Simulation summary

harmonic transition-state theory on RPBE//rev-vdW-DF2 gives H loss from BH2N(C(CH3)(NCH3))(CH3)* to give BHN(C(CH3)(NCH3))(CH3)* + H* on the Ru(0001) facet (remark: a lower, chelated state may have been missed) a log10(kf/s⁻¹) at 200 °C of 12.3, a log10(kf/s⁻¹) at 300 °C of 12.5 and a log10(kf/s⁻¹) at 400 °C of 12.7.

harmonic transition-state theory on rev-vdW-DF2 predicts that the decomposition of surface-bound MoO2F2 to surface-bound MoOF2 and O on Mo(110) with 10.7 coadsorbed NH per nm² (slab cell with a surface area of 1.12 nm²) (remark: this method missed its lab check on clean surfaces' barriers; the layer rearranges into a higher form than its reference, and a lower one may exist; the barrier may be too high, as the path starts above the reactants' lowest state; the saddle has no imaginary mode on a rigid slab; the saddle is mainly another motion than the bond's breaking; may be too fast, as any rise to the separated fragments isn't counted) has a log10(kf/s⁻¹) at 200 °C of 4.4, a log10(kf/s⁻¹) at 300 °C of 5.8 and a log10(kf/s⁻¹) at 400 °C of 6.8.

harmonic transition-state theory on optB88-vdW//rev-vdW-DF2 predicts that SiH2I2* → SiHI2* + H* on the Si-terminated TaSi2(10-12) surface with 7.9 CH3O/nm² preadsorbed (slab cell with a surface area of 1.53 nm²) (remark: the same calculation in rev-vdW-DF2 missed its lab check on clean surfaces' barriers; the surface itself rearranges; the layer rearranges into a lower form than its reference; an adsorbed state may be short-lived; it may split as it lands; the layer has a lower arrangement that the search missed; counts from the reactant's rearranged layer; the top may be too high, as its layer is in a higher form than the reactant's; the search may have missed a lower arrangement of the layer; may include a further rebuilding of the surface) has a log10(kf/s⁻¹) at 200 °C of -2.7, a log10(kf/s⁻¹) at 300 °C of 0.0 and a log10(kf/s⁻¹) at 400 °C of 1.8.

harmonic transition-state theory on optB88-vdW//rev-vdW-DF2 gives the elementary step ZrF2* → ZrF* + F* on the Si-terminated ZrSi2(021) surface, axes c < a < b (remark: the same calculation in rev-vdW-DF2 missed its lab check on barriers) a log10(kf/s⁻¹) at 200 °C of 4.1, a log10(kf/s⁻¹) at 300 °C of 5.6, a log10(kf/s⁻¹) at 400 °C of 6.7 and a common logarithm of the rate constant of the back reaction in s⁻¹ per site, at 300 °C and unit coverages of 8.0.

harmonic transition-state theory on r²SCAN+rVV10//rev-vdW-DF2 predicts that the reaction HCOOH* → HCOO* + H* on Rh(111) precovered with 9.9 F per nm² (1.01 nm² cell) (remark: the same calculation in rev-vdW-DF2 missed its lab check on clean surfaces' barriers; the barrier may be too high, as the path starts above the reactants' lowest state; the slab's lower magnetic state isn't used) has a log10(kf/s⁻¹) at 200 °C of -0.8, a log10(kf/s⁻¹) at 300 °C of 1.5, a log10(kf/s⁻¹) at 400 °C of 3.2 and a common logarithm of the rate constant of the back reaction in s⁻¹ per site, at 300 °C and unit coverages of 5.2.

harmonic transition-state theory on rev-vdW-DF2 predicts that the reaction Rh(cyclo[CCHCHCHCH])* → Rh* + cyclo[CCHCHCHCH]* on Si-terminated MnP-type RhSi(011) (axes b < a < c) precovered with 15.2 Si per nm² (slab cell with a surface area of 1.58 nm²) (remark: this method missed its lab check on clean surfaces' barriers; the surface itself rearranges; an adsorbed state may be short-lived; the saddle has no imaginary mode on a rigid slab) has a log10(kf/s⁻¹) at 200 °C of 0.0, a log10(kf/s⁻¹) at 300 °C of 2.3 and a log10(kf/s⁻¹) at 400 °C of 3.9.

harmonic transition-state theory on RPBE//rev-vdW-DF2 predicts that the reaction Co(iPr-dad)2* → Co(CH3CH(CH3)NCHCNCH(CH3)CH3)(iPr-dad)* + H* on Co/Si-terminated CoSi(100) precovered with 5.1 Cl per nm² (1.56 nm² cell, iPr-dad: 1,4-diisopropyl-1,4-diazabutadiene) (remark: the barrier may be far too high, as the path may not begin at the reactant's lowest pose; may be too fast, as any rise to the separated fragments isn't counted; the reactant is unbound in this method, so this means little) has a log10(kf/s⁻¹) at 200 °C of -3.1, a log10(kf/s⁻¹) at 300 °C of -0.4 and a log10(kf/s⁻¹) at 400 °C of 1.6.

harmonic transition-state theory on r²SCAN+rVV10//rev-vdW-DF2 predicts that the reaction HfHCp(NH)* → HfH(Cp)* + NH* on Hf/N-terminated HfN(100) (remark: the same calculation in rev-vdW-DF2 missed its lab check on barriers) has a log10(kf/s⁻¹) at 200 °C of -12.0, a log10(kf/s⁻¹) at 300 °C of -7.6, a log10(kf/s⁻¹) at 400 °C of -4.6 and a common logarithm of the rate constant of the back reaction in s⁻¹ per site, at 300 °C and unit coverages of 8.3.

harmonic transition-state theory on optB88-vdW//rev-vdW-DF2 predicts that the reaction SiH3N(CH3)2* → N(CH3)2* + SiH3* on Si-terminated C54-TiSi2(111) precovered with 17.6 Ti per nm² (slab cell with a surface area of 1.36 nm²) (remark: the same calculation in rev-vdW-DF2 missed its lab check on clean surfaces' barriers; the program warned about an electronic state; an adsorbed state may be short-lived; it may split as it lands; may be too fast, as any rise to the separated fragments isn't counted) has a log10(kf/s⁻¹) at 200 °C of 11.3, a log10(kf/s⁻¹) at 300 °C of 11.7 and a log10(kf/s⁻¹) at 400 °C of 11.9.

harmonic transition-state theory on r²SCAN+rVV10//rev-vdW-DF2 gives the bond-breaking step that turns adsorbed CH3CH2CCHCCHCH into adsorbed CH3CHCCHCCHCH plus hydrogen adatom on Co/Si-terminated CoSi2(110) (remark: the same calculation in rev-vdW-DF2 missed its lab check on barriers) a log10(kf/s⁻¹) at 200 °C of 9.4, a log10(kf/s⁻¹) at 300 °C of 10.0, a log10(kf/s⁻¹) at 400 °C of 10.4 and a common logarithm of the rate constant of the back reaction in s⁻¹ per site, at 300 °C and unit coverages of 9.2.

harmonic transition-state theory on r²SCAN+rVV10//rev-vdW-DF2 predicts that the reaction NiCp2* → Ni(cyclo[CCHCHCHCH])(Cp)* + H* on Ni/Si-terminated NiSi(111) precovered with 2.6 N(CH3)2 per nm² (slab cell with a surface area of 1.54 nm²) (remark: the same calculation in rev-vdW-DF2 missed its lab check on clean surfaces' barriers; may be too fast, as any rise to the separated fragments isn't counted) has a log10(kf/s⁻¹) at 200 °C of 9.3, a log10(kf/s⁻¹) at 300 °C of 10.1 and a log10(kf/s⁻¹) at 400 °C of 10.7.

harmonic transition-state theory on optB88-vdW//rev-vdW-DF2 predicts that the reaction Al(hfac)Cl2* → Al(hfac)Cl* + Cl* on Al/Cu-terminated η2-CuAl(001) (axes b < c < a) (hfac: hexafluoroacetylacetonate) (remark: the same calculation in rev-vdW-DF2 missed its lab check on barriers) has a log10(kf/s⁻¹) at 200 °C of 12.2, a log10(kf/s⁻¹) at 300 °C of 12.2, a log10(kf/s⁻¹) at 400 °C of 12.2, a common logarithm of the rate constant of the back reaction in s⁻¹ per site, at 300 °C and unit coverages of 9.1 and a log10 of the probability of reaction per surface impingement from the gas at 300 °C of 0.0.